r²SCAN predicts that Na₂CeMnS₄ [Imma] has a nearest neighbours (Mn–S) of 2.63 Å, a nearest neighbours (Ce–S) of 2.70 Å and a nearest neighbours (Na–S) of 2.84 Å. r²SCAN predicts that Y₆NiSn₂ [P6̄2m] has a nearest neighbours (Y–Ni) of 2.84 Å and a nearest neighbours (Y–Sn) of 3.25 Å. r²SCAN gives CaPd(PO₄)₂ [P3̄] a nearest neighbours (P–O) of 1.51 Å, a nearest neighbours (Pd–O) of 1.98 Å and a nearest neighbours (Ca–O) of 2.74 Å. r²SCAN gives TaNbGaC [P3̄m1] a nearest neighbours (Nb–C) of 2.18 Å, a nearest neighbours (Ta–C) of 2.18 Å and a nearest neighbours (Ta–Ga) of 2.82 Å. r²SCAN gives GaOsO4 [I41md] a nearest neighbours (Os–O) of 1.93 Å and a nearest neighbours (Ga–O) of 1.95 Å. r²SCAN predicts that CoNi₉Ga₂ [P4/mmm] has a nearest neighbours (Co–Ni) of 2.46 Å, a nearest neighbours (Ni–Ni) of 2.46 Å and a nearest neighbours (Ni–Ga) of 2.49 Å. r²SCAN gives FeCoPd₂P₂ [P4̄m2] a nearest neighbours (Co–P) of 2.18 Å, a nearest neighbours (Fe–P) of 2.18 Å and a nearest neighbours (Pd–P) of 2.30 Å. r²SCAN+rVV10 predicts that HfZrSe6 [Pm] has a nearest neighbours (Se–Se) of 2.35 Å, a nearest neighbours (Hf–Se) of 2.71 Å and a nearest neighbours (Zr–Se) of 2.73 Å. r²SCAN predicts that CsMgNpF₆ [Imma] has a nearest neighbours (Mg–F) of 1.99 Å, a nearest neighbours (Np–F) of 2.34 Å and a nearest neighbours (Cs–F) of 3.01 Å. r²SCAN gives SmPd₂Ga [Pnma] a nearest neighbours (Pd–Ga) of 2.54 Å and a nearest neighbours (Sm–Ga) of 3.05 Å. r²SCAN gives TiPdAuAl [F4̄3m] a nearest neighbours (Pd–Al) of 2.73 Å and a nearest neighbours (Ti–Au) of 2.73 Å. r²SCAN predicts that Sc₂IrAl₃ [P6₃/mmc] has a nearest neighbours (Ir–Al) of 2.60 Å and a nearest neighbours (Sc–Al) of 3.01 Å. r²SCAN gives La₁₁Co₄In₉ [P2/m] a nearest neighbours (La–Co) of 2.86 Å, a nearest neighbours (Co–In) of 2.93 Å and a nearest neighbours (La–In) of 3.33 Å. r²SCAN gives Cs₃Sm(PO₄)₂ [P3̄m1] a nearest neighbours (P–O) of 1.52 Å, a nearest neighbours (Sm–O) of 2.32 Å and a nearest neighbours (Cs–O) of 2.93 Å. r²SCAN gives La₄PtSn₃ [Pmm2] a nearest neighbours (Pt–Sn) of 2.99 Å, a nearest neighbours (La–Pt) of 3.02 Å, a nearest neighbours (Sn–Sn) of 3.03 Å and a nearest neighbours (La–Sn) of 3.27 Å. r²SCAN+U+rVV10 gives KCdNiCl₆ [C2] a nearest neighbours (Ni–Cl) of 2.25 Å, a nearest neighbours (Cd–Cl) of 2.53 Å and a nearest neighbours (K–Cl) of 3.07 Å. r²SCAN predicts that barium stannate (BaSnO₃) [C2/c] has a nearest neighbours (Sn–O) of 1.99 Å and a nearest neighbours (Ba–O) of 2.53 Å. r²SCAN predicts that CuV₄S₈ [F4̄3m] has a nearest neighbours (Cu–S) of 2.24 Å and a nearest neighbours (V–S) of 2.32 Å. r²SCAN predicts that Fr₂CuH₃ [C2/c] has a nearest neighbours (Cu–H) of 1.61 Å and a nearest neighbours (Fr–H) of 3.19 Å. r²SCAN gives ScFe4In [F-43m] a nearest neighbours (Fe–Fe) of 2.49 Å, a nearest neighbours (Fe–In) of 2.94 Å and a nearest neighbours (Sc–Fe) of 2.94 Å. r²SCAN gives Sc₃Ag₄Al₄ [Immm] a nearest neighbours (Ag–Al) of 2.58 Å, a nearest neighbours (Sc–Ag) of 3.03 Å and a nearest neighbours (Sc–Al) of 3.04 Å. r²SCAN+rVV10 predicts that Ag₃ThBr₂Cl₆ [C2/m] has a nearest neighbours (Ag–Br) of 2.64 Å and a nearest neighbours (Th–Cl) of 2.69 Å. r²SCAN predicts that Ca3Er2UN6 [C2/m] has a nearest neighbours (U–N) of 2.21 Å, a nearest neighbours (Er–N) of 2.39 Å and a nearest neighbours (Ca–N) of 2.50 Å. r²SCAN predicts that CuAs₃O₈ [C2/m] has a nearest neighbours (As–O) of 1.64 Å and a nearest neighbours (Cu–O) of 1.84 Å. r²SCAN gives Zr₄PdSn [P4/mcc] a nearest neighbours (Pd–Pd) of 2.81 Å, a nearest neighbours (Sn–Sn) of 2.81 Å and a nearest neighbours (Zr–Pd) of 2.86 Å. r²SCAN predicts that Hf₂ZrPt₂ [P4/mbm] has a nearest neighbours (Hf–Pt) of 2.75 Å and a nearest neighbours (Zr–Pt) of 2.99 Å. r²SCAN gives Zr₂Ti₃Si₄ [P2₁/c] a nearest neighbours (Si–Si) of 2.41 Å, a nearest neighbours (Ti–Si) of 2.51 Å and a nearest neighbours (Zr–Si) of 2.72 Å. r²SCAN predicts that HfTiN₂ [P4/mmm] has a nearest neighbours (Hf–N) of 2.20 Å and a nearest neighbours (Ti–N) of 2.20 Å. r²SCAN+rVV10 predicts that Yb₂Cu₃(TeO₃)₄Cl₄ [P1̄] has a nearest neighbours (Te–O) of 1.89 Å, a nearest neighbours (Cu–O) of 1.92 Å, a nearest neighbours (Yb–O) of 2.25 Å and a nearest neighbours (Cu–Cl) of 2.26 Å. r²SCAN predicts that SrRuIn4 [Pmma] has a nearest neighbours (Ru–In) of 2.61 Å and a nearest neighbours (Sr–Ru) of 3.26 Å. r²SCAN predicts that HfZrZnAl [I4̄m2] has a nearest neighbours (Hf–Al) of 2.94 Å, a nearest neighbours (Hf–Zn) of 2.94 Å and a nearest neighbours (Zr–Zn) of 2.94 Å. r²SCAN gives CuAg₁₄In [Amm2] a nearest neighbours (Ag–Ag) of 2.85 Å, a nearest neighbours (Cu–Ag) of 2.86 Å and a nearest neighbours (Cu–In) of 2.89 Å.